[r2SCAN+rVV10] H-terminated Si₀.₅Ge₀.₅(100)-(2×1) surface with one H per dimer atom, etch step (*Ge)2GeF2 + HF(g) + H2O(g) → (*Ge)GeF3 + *GeH + H2O(g) (HF breaking the Ge-Ge back bond, with H2O as the proton's relay; once the site has reacted with 1 HF), surface area of 1.22 nm² per cell (remark: one random arrangement of the alloy): Ge-F distance at the transition state (a bond that the reaction forms) = 1.76 Å, O-H distance at the transition state (a bond that the reaction forms) = 0.97 Å, Ge-H distance at the transition state (a bond that the reaction forms) = 1.96 Å, F-H distance at the transition state (a bond that the reaction breaks) = 2.60 Å, O-H distance at the transition state (a bond that the reaction breaks) = 1.15 Å, Ge-Ge distance at the transition state (a bond that the reaction breaks) = 3.25 Å
[r2SCAN+rVV10] (111) surface of germanium with every outermost atom terminated by a single hydrogen atom, etch step (*Ge)3GeH + HF(g) + H2O(g) → (*Ge)2GeHF + *GeH + H2O(g) (HF breaking the Ge-Ge back bond, with H2O as the proton's relay), simulation cell of 1.25 nm²: Ge-F distance at the transition state (a bond that the reaction forms) = 2.74 Å, O-H distance at the transition state (a bond that the reaction forms) = 1.04 Å, Ge-H distance at the transition state (a bond that the reaction forms) = 1.82 Å, F-H distance at the transition state (a bond that the reaction breaks) = 1.40 Å, O-H distance at the transition state (a bond that the reaction breaks) = 1.63 Å, Ge-Ge distance at the transition state (a bond that the reaction breaks) = 2.77 Å
[r2SCAN+rVV10] α-cristobalite SiO₂(101) slab terminated by 4.9 single Si–OH groups per nm² of surface, etch step (*O)3GeF + HF(g) → (*O)2GeF2 + *OH (HF breaking the Ge-O back bond; Ge in place of the reacting Si atom), simulation cell of 1.63 nm²: Ge-F distance at the transition state (a bond that the reaction forms) = 2.06 Å, O-H distance at the transition state (a bond that the reaction forms) = 1.19 Å, F-H distance at the transition state (a bond that the reaction breaks) = 1.17 Å, Ge-O distance at the transition state (a bond that the reaction breaks) = 1.90 Å, lower bound on the transition state's imaginary frequency = 540 cm-1
[r2SCAN+rVV10] Si(111), with one H on each top Si atom, etch step (*Si)GeH2F + HF(g) + H2O(g) → *SiH + GeH2F2(g) + H2O(g) (HF breaking the last Ge-Si back bond, with H2O as the proton's relay), 1.15 nm² cell: Ge-F distance at the transition state (a bond that the reaction forms) = 1.91 Å, O-H distance at the transition state (a bond that the reaction forms) = 1.00 Å, Si-H distance at the transition state (a bond that the reaction forms) = 1.82 Å, F-H distance at the transition state (a bond that the reaction breaks) = 1.62 Å, O-H distance at the transition state (a bond that the reaction breaks) = 1.35 Å, Ge-Si distance at the transition state (a bond that the reaction breaks) = 2.66 Å